Computed values

* SrBa2I6 in P-62m, No. 189: r2SCAN+rVV10 shifted to the HSE06 gap refractive index for 589 nm light polarised normal to the c axis 2.15, RI at 589 nm (along c) 2.11
* AuAsAt in P-1, No. 2: r2SCAN+rVV10 As–As nearest-neighbor distance 2.44 Å, shortest Au–As distance 2.48 Å, shortest Au–At distance 2.82 Å
* Mn3MgCu2O8 in P4332, No. 212: DFT-HSE06 computed smallest valence-to-conduction band separation at the same k-point 0.82 eV
* NiMoTi2 in P4/mmm, No. 123: DFT-r2SCAN (remark: metallic, and in good metals electrons carry most of the heat) electronic contribution to the thermal conductivity at 300 K (Wiedemann–Franz law) 25 W/m·K, Pugh ratio (K/G) 3.72, P-wave velocity VP 5.70 km s⁻¹, speed of sound (transverse waves) 2.54 km s⁻¹, average acoustic velocity 2.86 km s⁻¹, Debye characteristic temperature 349 K, amorphous limit of the lattice thermal conductivity 1.0 W/m·K
* Y6Zn5Sn in Immm: DFT-r2SCAN (remark: metallic, and in good metals electrons carry most of the heat) Pugh ratio (K/G) 1.71, P-wave velocity VP 4.48 km s⁻¹, speed of sound (transverse waves) 2.57 km s⁻¹, average acoustic velocity 2.85 km s⁻¹, Debye characteristic temperature 297 K, amorphous limit of the lattice thermal conductivity 0.66 W/m·K
* WNb in Fd-3m, No. 227: DFT-r2SCAN Fermi-level density of states g(EF) in the presence of SOC 0.66 per eV per atom, SOC-corrected cohesive energy 7.03 eV/atom
* C19H15NO5 in P-1, No. 2: r2SCAN+rVV10 average Bader volume of C 9.7 Å³, average Bader volume of H 6.3 Å³, average Bader volume of O 15.9 Å³, average Bader volume of N 11.1 Å³
* Rh4Ni4Fe in I4/mmm, No. 139: DFT-r2SCAN Drude plasma energy ħΩ_p 4.56 eV, Fermi-surface rms average of vF 3.21 ×10⁵ m/s, ρλ 9.20 ×10⁻¹⁶ Ω m², ωp,min 4.28 eV, max. plasma freq. 5.07 eV, electrical resistivity times electron mean free path (ρ·λ) for transport along the best axis 7.01 ×10⁻¹⁶ Ω m²
* NbBaF6 in R-3m, No. 166: DFT-r2SCAN density 2.99 g/cc
* Ni4ZrSc2Ge4 in Immm, No. 71: DFT-r2SCAN electric field gradient Vzz at Sc -1.08 ×10²¹ V/m², quadrupole asymmetry parameter for scandium 0.78, size of the Sc NMR quadrupolar coupling CQ 5.74 MHz, highest ν_NQR(Sc) 1.15 MHz, electric field gradient Vzz at Zr 0.54 ×10²¹ V/m², quadrupole asymmetry parameter for zirconium 0.60
* CrCaO2I in C2/m, No. 12: r2SCAN+U density of states effective mass of holes 9.7 m_0, 300 K effective density of valence-band states NV 7.5e+20 per cm³, valence-band separation Ev1 − Ev2 within the VBM spin channel 0.12 eV
* Ru2SrAsP in I4mm, No. 107: DFT-r2SCAN size of the Ru NMR quadrupolar coupling CQ 55.1 MHz, highest ν_NQR(Ru) 16.1 MHz, electric field gradient Vzz at As -1.64 ×10²¹ V/m², quadrupole asymmetry parameter for arsenic 0.00, size of the As NMR quadrupolar coupling CQ 12.3 MHz, highest ν_NQR(As) 6.15 MHz